First-principles data

* Cs2SiH6 in Fm-3m, Al substituting for Si, 1 in 8: r2SCAN+D3(BJ) ΔE_sub 2.1 eV
* Ga2Al2AsSb3 in Pm, Ge_Ga center (site 4 of 4), 1 in 8: hybrid DFT (HSE06) (remark: doubtful: it includes the strain energy of another functional's geometry) ΔE_sub 1.5 eV
* 4Hb-TaSe2 in P63/mmc, Te substituting for Se (site 1 of 2), 1 in 24: DFT-LDA (remark: doubtful: it includes the strain energy of another functional's geometry) ΔE_sub 0.7 eV
* Cd2GeAs4 in Pnma, Ga_Ge center, 1 in 4: DFT-LDA (remark: doubtful: it includes the strain energy of another functional's geometry) ΔE_sub -0.1 eV
* NaBa4B3N6 in Im-3m, O_N center, 1 in 12: DFT (r2SCAN) ΔE_sub -1.4 eV
* YScRhNi in F-43m, Nb_Sc center, 1 in 8: SOGGA (remark: doubtful: it includes the strain energy of another functional's geometry) ΔE_sub 1.4 eV
* W2Ir3Zn in P4/mmm, Cd_Zn center, 1 in 4: vdW-DF-cx (remark: doubtful: it includes the strain energy of another functional's geometry) ΔE_sub 1.1 eV
* La2Pd3InGa4 in C222, Pb_Ga center (site 1 of 3), 1 in 12: DFT-LDA (remark: doubtful: it includes the strain energy of another functional's geometry) ΔE_sub 0.9 eV